Simulation summary

When the reaction O-H* + RuCpEt(CO)2 → O-RuEt(CO)2* + CpH (RuCpEt(CO)2 = dicarbonyl(cyclopentadienyl)(ethyl)ruthenium) at a full inhibitor layer of bis(dimethylamino)dimethylsilane (bound by SiMe2(NMe2)2 + H* → SiC4H12N* + C2H7N; 0.7 per nm²) on methylated amorphous SiO2 (a model of SiOCH), with 2.8 Si-CH3 and 1.4 OH per nm² (1.45 nm² cell, gas at 10 Pa) is calculated with transition-state theory on ωB97M-V//r2SCAN+rVV10 (remark: not checked against measurements; one patch of a glass that a learned potential made; the slab may have a lower form; with estimated vibrations), the Arrhenius activation energy of the reaction from the adsorbed state (250 °C) is 2.02 eV, the log10 of the rate constant of the reaction from the adsorbed state in s⁻¹ (250 °C) is -7.1, the log10 of the reverse rate constant in s⁻¹ (250 °C) is 9.1, the Arrhenius activation energy of desorption of the gaseous product (250 °C) is 0.93 eV, the log10 of the rate constant of desorption of the gaseous product in s⁻¹ (250 °C) is 8.6 and the log10 of the reaction probability per collision (250 °C) is -19.5.
We ran transition-state theory on optB88-vdW//r2SCAN+rVV10 on the reaction [C3H7O]* + Mo(CO)6 → [C3H7O]Mo(CO)5* + CO at a full inhibitor layer of isopropanol (bound by iPrOH + OH* → C3H7O* + H2O; 3.6 per nm²) on amorphous Al2O3 surface bearing 7.2 OH groups per nm² (1.11 nm² cell, gas at 10 Pa) (remark: not checked against measurements; one patch of a glass that a learned potential made; the slab has a lower form; with estimated vibrations) and found that its Arrhenius activation energy of the reaction from the adsorbed state (250 °C) is 1.68 eV, its log10 of the rate constant of the reaction from the adsorbed state in s⁻¹ (250 °C) is -4.0, its log10 of the reverse rate constant in s⁻¹ (250 °C) is 11.2 and its log10 of the reaction probability per collision (250 °C) is -15.6.
We ran transition-state theory on HSE06-D3(BJ)//r2SCAN+rVV10 on the reaction C5H7O2* + H2O → Hacac + OH* at a full inhibitor layer of acetylacetone (enol) (bound by Hacac + OH* → C5H7O2* + H2O; 3.0 per nm²) on hydroxylated monoclinic ZrO2(-111), with 4.5 bridging OH per nm² (1.33 nm² cell, gas at 10 Pa) (remark: r2SCAN+rVV10 missed its lab check on layers' densities and losses; an upper limit) and found that its Arrhenius activation energy of the reaction from the adsorbed state (250 °C) is 1.56 eV, its log10 of the rate constant of the reaction from the adsorbed state in s⁻¹ (250 °C) is -2.6 and its log10 of the reaction probability per collision (250 °C) is -13.2.
We ran transition-state theory on r2SCAN+rVV10 on the reaction Ru(EtCp)(NC4H4) → C11H12NRu* + H* (by C-H scission; Ru(EtCp)(NC4H4) = (ethylcyclopentadienyl)(pyrrolyl)ruthenium) at a full inhibitor layer of acetic acid (bound by AcOH → C2H3O2* + ½ H2; 7.6 per nm²), less one molecule per cell, on clean ruthenium (0001) surface (1.57 nm² cell, gas at 10 Pa) (remark: not checked against measurements; the top may be a constrained point on the way into the layer; with estimated vibrations) and found that its Arrhenius activation energy of the reaction from the adsorbed state (250 °C) is 1.48 eV, its log10 of the prefactor of the reaction from the adsorbed state in s⁻¹ (250 °C) is 12.6, its log10 of the rate constant of the reaction from the adsorbed state in s⁻¹ (250 °C) is -1.6, its log10 of the reverse rate constant in s⁻¹ (250 °C) is 7.8 and its log10 of the reaction probability per collision (250 °C) is -14.5.
When the reaction GeCl4 → GeCl3* + Cl* (opening one of the surface's Si-Si bonds) on Si(100)-2×1:Cl, with a single Cl on every dimer atom (1.18 nm² cell, gas at 10 Pa) is calculated with transition-state theory on optB88-vdW//r2SCAN+rVV10 (remark: r2SCAN+rVV10 missed its lab check on sticking probabilities; a higher saddle may lie on the way; its electronic state is in doubt; the saddle covers only part of the step), the Arrhenius activation energy of the reaction from the adsorbed state (250 °C) is 1.84 eV, the log10 of the rate constant of the reaction from the adsorbed state in s⁻¹ (250 °C) is -5.5, the log10 of the reverse rate constant in s⁻¹ (250 °C) is 8.6 and the log10 of the forward rate per site in s⁻¹, ignoring the reverse reaction (250 °C) is -14.3.
When the reaction O-H* + HfCp(NMe2)3 → O-Hf(C5H5)(NMe2)2* + HNMe2 (HfCp(NMe2)3 = (cyclopentadienyl)tris(dimethylamido)hafnium) at a full inhibitor layer of butanoic acid (bound by nPrCOOH + OH* → C4H7O2* + H2O; 5.0 per nm²), less one molecule per cell, on amorphous HfO2 surface bearing 6.7 OH groups per nm² (1.19 nm² cell, gas at 10 Pa) is calculated with transition-state theory on ωB97M-V//r2SCAN+rVV10 (remark: not checked against measurements; a surface atom is drawn up, over an unknown barrier; an unconfirmed saddle; one patch of a glass that a learned potential made; with estimated vibrations), the Arrhenius activation energy of the reaction from the adsorbed state (250 °C) is 1.88 eV, the log10 of the rate constant of the reaction from the adsorbed state in s⁻¹ (250 °C) is -7.6, the log10 of the reverse rate constant in s⁻¹ (250 °C) is 6.9 and the log10 of the reaction probability per collision (250 °C) is -16.6.
When the reaction MoCl5 → MoCl4* + Cl* at a full inhibitor layer of benzotriazole (bound by benzotriazole → C6H5N3*; 2.0 per nm²), less one molecule per cell, on clean tungsten (110) surface (1.48 nm² cell, gas at 10 Pa) is calculated with transition-state theory on r2SCAN+rVV10 (remark: not checked against measurements; with estimated vibrations), the Arrhenius activation energy of the reaction from the adsorbed state (400 °C) is 0.36 eV, the log10 of the prefactor of the reaction from the adsorbed state in s⁻¹ (400 °C) is 13.2, the log10 of the rate constant of the reaction from the adsorbed state in s⁻¹ (400 °C) is 10.5, the log10 of the reverse rate constant in s⁻¹ (400 °C) is 11.1 and the log10 of the forward rate per site in s⁻¹, ignoring the reverse reaction (400 °C) is 4.1.
When the reaction RuO4 → RuO2* + O* + O* (in which further bonds part too) on bare TiN(100) (1.16 nm² cell, gas at 10 Pa) is calculated with transition-state theory on rev-vdW-DF2//r2SCAN+rVV10 (remark: this method missed its lab check on sticking probabilities; a higher saddle may lie on the way; other bonds change too; the adsorbed molecule has a nearly broken bond), the Arrhenius activation energy of the reaction from the adsorbed state (250 °C) is 1.66 eV, the log10 of the rate constant of the reaction from the adsorbed state in s⁻¹ (250 °C) is -3.1 and the log10 of the forward rate per site in s⁻¹, ignoring the reverse reaction (250 °C) is -3.1.